[G0W0@r2SCAN] GaCoMn (space group P3m1), start: r²SCAN: hot-electron lifetime at 2 eV (G0W0) = 4.3 fs, inelastic mean free path of electrons at 2 eV from one-shot GW = 0.9 nm, G0W0 hole lifetime at 2 eV = 4.3 fs, hot-hole inelastic mean free path λ_h at 2 eV from one-shot GW = 0.5 nm, inelastic mean free path of electrons at 5 eV from one-shot GW = 1.0 nm, ratio of majority-spin to minority-spin electron inelastic mean free paths at 2 eV (G0W0) = 0.87
[hybrid DFT (HSE06)] Li2O (space group Pnma): lattice contribution to the thermal conductivity at 300 K, maximum over all directions (Boltzmann transport, HSE06) = 4.09 W/mK
[r2SCAN, from the elastic constants] PdCuS2 (space group Pmna): longitudinal sound velocity v_l (polycrystalline average) = 4.67 km s⁻¹, v_t (polycrystal) = 1.67 km s⁻¹, Θ_D (elastic) = 178 K
[DFT (r2SCAN)] Pb3Zr5Te (space group P63/mcm): shear modulus = 57 GPa, elastic modulus = 144 GPa
[DFT (r2SCAN)] Ni5ZnAl2 (space group Cmmm), (221) surface, no spin: vacuum work function = 4.88 eV
[DFT (r2SCAN)] AgZnInTe3 (space group Cm): r2SCAN-BTE phonon thermal conductivity at 300 K, maximised over all directions = 2.84 W/mK, r2SCAN isotope effect P = (κ_pure − κ_nat)/κ_nat on the lattice thermal conductivity at 300 K = 0.61 %
[DFT (r2SCAN)] α-LiGaO2 (space group R-3m): r2SCAN-BTE phonon thermal conductivity at 300 K, maximised over all directions = 13.20 W/mK
[r2SCAN+rVV10] TlHfTe2 (space group R-3m): formation energy from the elements = -0.67 eV atom⁻¹
[Boltzmann equation in r2SCAN+U] ZnMg5O6 (space group C2/m): κ_lat anisotropy ratio (max/min) at 300 K from BTE calculations using r2SCAN with a Hubbard U correction = 1.11, lattice thermal conductivity along the least conductive direction at 300 K (BTE, r2SCAN+U) = 17.41 W/mK, mean fractional linewidth ⟨Γ/ω⟩ at T = 300 K from the r2SCAN+U phonon Boltzmann equation = 1.20 %, average lattice thermal conductivity at 300 K (r2SCAN+U) = 18.16 W/mK
[DFT (r2SCAN)] Dy3CS2 (space group Immm): V/N = 19.6 Å³/atom
[hybrid DFT (HSE06)] Ac2MnO5 (space group Pnma): calculated VBM–CBM gap = 3.91 eV
[DFT (r2SCAN)] ZrHfCN (space group R3m): net spin moment = 0.00 μ_B/atom